Calculated properties

Crystal; Case; Method; Remark; Reaction energy for chemisorption from the gas, with reaction at the surface (negative = exothermic) [eV]
BCl3 on the bare p(2×2)-reconstructed Ge(100) surface with buckled dimers; coverage 0.78 per nm², reacted: split into BCl2 (on Ge) and Cl (on Ge), 1 B-Cl bond opened; rev-vdW-DF2//r2SCAN+rVV10; "the same calculation in r2SCAN+rVV10 missed its lab check; other products may be lower"; -1.16
B2H6 on an amorphous Al2O3 film surface with [OH] = 7.2 nm⁻²; coverage 0.90 per nm², reacted: 1 of its B on 1 O, rearranged, and in the adsorbate 1 B-H bond opened; r2SCAN+rVV10; "not checked against measurements; one small patch, and a learned potential made the glass; the surface is metastable, as it has a lower form; other products may be lower"; -0.96
CH3CH2SH on clean Ti(0001); coverage 0.84 per nm², reacted: split into C2H5S (on Ti) and H (on Ti), 1 S-H bond opened; vdW-DF2; "the same calculation in r2SCAN+rVV10 missed its lab check; other products may be lower"; -3.54
AlMe2Cl adsorbed on bare θ-TaN(0001), ending in Ta; coverage 1.12 per nm², reacted: split into AlC2H4 (on Ta), 2 × H (on Ta) and Cl (on Ta), 1 Al-Cl and 2 C-H bonds opened; rev-vdW-DF2; "the same calculation in r2SCAN+rVV10 missed its lab check; counts from the monomer, though the vapour can be largely dimers; the surface is metastable, as it has a lower form; other products may be lower"; -5.67
AlMe2(OiPr) adsorbed on Si(100)-(2×1), with one Cl on each dimer atom; coverage 0.85 per nm², reacted: split into AlC4H10OCl (with Cl from the surface, unbound) and CH3 (on Si), 1 Al-C bond opened; RPBE-D3//r2SCAN+rVV10; "not checked against measurements; counts from the monomer, though the vapour can be largely dimers; other products may be lower"; -1.32
MoF6 on p(2×1)-O/W(110), 0.5 ML O in threefold hollows; coverage 0.88 per nm², reacted: split into MoF5 (on O and W) and F (on W), 1 Mo-F bond opened; vdW-DF2; "not checked against measurements; other products may be lower"; -1.60
2,2,6,6-tetramethyl-3,5-heptanedione (enol) adsorbed on hydroxylated monoclinic ZrO2(-111), with 4.5 bridging OH per nm²; coverage 0.56 per nm², reacted: split into C11H19O2 (on Zr) and H (on O), 1 O-H bond opened; rev-vdW-DF2//r2SCAN+rVV10; "not checked against measurements; other products may be lower"; -1.59
WCl6 adsorbed on bare NiSi(010), in the setting Pnma, whose b is the shortest axis; coverage 0.89 per nm², reacted: split into WCl4 (on Ni and Si) and 2 × Cl (on Si), 2 W-Cl bonds opened; vdW-DF2; "not checked against measurements; the thin slab distorts; the surface is metastable, as it has a lower form; other products may be lower"; -3.06
B2H6/β-Ga2O3(010) (clean surface); coverage 0.73 per nm², reacted: split into B2H5 (on O) and H (on Ga), 1 B-H bond opened; ωB97M-V//r2SCAN+rVV10; "not checked against measurements; the surface is metastable, as it has a lower form; other products may be lower"; -2.66
MoO2Cl2 on an otherwise clean Cu(100) surface; coverage 0.99 per nm², reacted: split into MoO2Cl (on Cu) and Cl (on Cu), 1 Mo-Cl bond opened; rev-vdW-DF2; "the same calculation in r2SCAN+rVV10 missed its lab check; other products may be lower"; -1.76
B2H6 on the rutile SnO2(110) facet, hydroxylated with 4.7 terminal and 4.7 bridging OH per nm²; coverage 0.78 per nm², reacted: split into 2 × BH2 (on O) and H2 (unbound), 4 B-H bonds opened and 1 H-H bond formed; RPBE-D3//r2SCAN+rVV10; "not checked against measurements; electrons probably enter the slab's conduction band, so it's sensitive to the cell and method; depends on the slab's thickness; other products may be lower"; -0.75
O3 on an initially clean (110) surface of GaAs; coverage 0.74 per nm², reacted: split into O2 (on As and Ga) and O (on Ga), 1 O-O bond opened; RPBE-D3//r2SCAN+rVV10; "the same calculation in r2SCAN+rVV10 missed its lab check; other products may be lower"; -4.17
MoOCl4/anatase TiO2(101) adsorption system with a bare substrate; coverage 0.86 per nm², reacted: split into MoOCl3 (on O and Ti) and Cl (on Ti), 1 Mo-Cl bond opened; rev-vdW-DF2//r2SCAN+rVV10; "not checked against measurements; other products may be lower"; -1.33
CF2 adsorbed on bare MgO(100); coverage 0.71 per nm², reacted: split into CO (with O from the surface, on Mg) and 2 × F (on Mg), 2 C-F bonds opened; ωB97M-V//r2SCAN+rVV10; "not checked against measurements; other products may be lower"; -3.80
O* on Co(0001) with 1 ML H* in fcc hollows; coverage 1.19 per nm², reacted: OH (with H from the surface, on Co); rev-vdW-DF2; "not checked against measurements; other products may be lower"; -4.95
SiH2Cl2 adsorption on hydroxylated hexagonal La2O3(0001), OH coverage 10.0 nm⁻²; coverage 0.83 per nm², reacted: split into SiH2 (on O) and 2 × Cl (on La), 2 Si-Cl bonds opened; RPBE-D3//r2SCAN+rVV10; "not checked against measurements; one of several forms of this termination; the surface is metastable, as it has a lower form; other products may be lower"; -2.87
H2 adsorbed on bare CoSi2(111), ending in a Si-Co-Si trilayer; coverage 0.91 per nm², reacted: split into 2 × H (on Co and Si), 1 H-H bond opened; r2SCAN+rVV10; "not checked against measurements; other products may be lower"; -0.82
Hf(OtBu)4 adsorbed on TiN(111), with a full layer of O in the places of the next N, and H on one O in three; coverage 0.62 per nm², reacted: HfC16H38O4 (with H2 from the surface, on O); r2SCAN+rVV10; "not checked against measurements; an idealized termination; other products may be lower"; -2.34
SiCl4 on an otherwise clean Al(111) surface; coverage 0.91 per nm², reacted: split into SiCl3 (on Al) and Cl (on Al), 1 Si-Cl bond opened; vdW-DF2; "the same calculation in r2SCAN+rVV10 missed its lab check; the product may have another structure in this method; other products may be lower"; -1.28
H2O adsorbed on bare diamond(100), with symmetric dimers (2×1); coverage 0.99 per nm², reacted: split into OH (on C) and H (on C), 1 O-H bond opened; rev-vdW-DF2//r2SCAN+rVV10; "the same calculation in r2SCAN+rVV10 missed its lab check; other products may be lower"; -3.09
MeCHO adsorbed on dried amorphous SiO2, with strained, exposed Si and 1.4 free OH per nm²; coverage 0.69 per nm², reacted: its O on 1 Si, 1 of its C on 1 O, inserted into a surface bond, and in the surface 1 Si-O bond opened; RPBE-D3//r2SCAN+rVV10; "the same calculation in r2SCAN+rVV10 missed its lab check; one small patch, and a learned potential made the glass; the surface is metastable, as it has a lower form; other products may be lower"; -1.95
H2O on an otherwise clean Mo(110) surface; coverage 0.89 per nm², reacted: split into OH (on Mo) and H (on Mo), 1 O-H bond opened; r2SCAN+rVV10; "this method missed its lab check; other products may be lower"; -2.35
COS on an otherwise clean Rh(111) surface; coverage 1.01 per nm², reacted: split into CO (on Rh) and S (on Rh), 1 S-C bond opened; rev-vdW-DF2; "the same calculation in r2SCAN+rVV10 missed its lab check; other products may be lower"; -3.88
AlHMe2 adsorbed on fluorinated monoclinic HfO2(-111), with 18.3 F per nm²; coverage 0.76 per nm², reacted: split into AlCH3 (on F) and CH4 (unbound), 1 Al-H and 1 Al-C bonds opened and 1 C-H bond formed; rev-vdW-DF2//r2SCAN+rVV10; "not checked against measurements; counts from the monomer, though the vapour can be largely dimers; the surface is metastable, as it has a lower form; other products may be lower"; -1.83
SiH2 on an otherwise clean Ir(111) surface; coverage 0.98 per nm², reacted: split into SiH (on Ir) and H (on Ir), 1 Si-H bond opened; RPBE; the same calculation in r2SCAN+rVV10 missed its lab check; -4.46
RuCpEt(CO)2 adsorbed on Ru(0001), with a quarter layer of O in hcp hollows (2×2); coverage 0.99 per nm², reacted: split into RuC7H5O2 (on Ru) and C2H5 (on Ru), 1 Ru-C bond opened; vdW-DF2; "not checked against measurements; other products may be lower"; -1.03
acetylacetone (enol) adsorbed on fluorinated wurtzite ZnO(10-10), with 11.9 F per nm²; coverage 0.75 per nm², reacted: split into C5H7O2 (on Zn) and H (on O), 1 O-H bond opened; rev-vdW-DF2//r2SCAN+rVV10; "not checked against measurements; the surface is metastable, as it has a lower form; other products may be lower"; -0.96
SiCl4 on an otherwise clean Ni(100) surface; coverage 1.04 per nm², reacted: split into SiCl (on Ni) and 3 × Cl (on Ni), 3 Si-Cl bonds opened; vdW-DF2; "the same calculation in r2SCAN+rVV10 missed its lab check; other products may be lower"; -2.89
B2H6 adsorbate on a clean bixbyite In2O3(111) slab; coverage 0.56 per nm², reacted: split into 2 × BH2 (on O) and H2 (unbound), 4 B-H bonds opened and 1 H-H bond formed; RPBE-D3//r2SCAN+rVV10; "not checked against measurements; electrons probably enter the slab's conduction band, so it's sensitive to the cell and method; other products may be lower"; -2.06
Cl2 adsorbed on bare GaN(10-10); coverage 1.01 per nm², reacted: split into Cl (on N) and Cl (on Ga), 1 Cl-Cl bond opened; rev-vdW-DF2//r2SCAN+rVV10; "not checked against measurements; other products may be lower"; -2.93
hexafluorobutadiene adsorbed on hydroxylated bixbyite Y2O3(111), with 3.1 bridging OH per nm²; coverage 0.52 per nm², reacted: split into C4F5 (on O and Y) and F (on Y), 1 C-F bond opened; RPBE-D3//r2SCAN+rVV10; "not checked against measurements; other products may be lower"; -3.31
XeF2 on clean amorphous InGaZnO4; coverage 0.86 per nm², reacted: split into Xe (on Zn) and 2 × F (on Ga), 2 Xe-F bonds opened; rev-vdW-DF2//r2SCAN+rVV10; "not checked against measurements; one small patch, and a learned potential made the glass; other products may be lower"; -2.37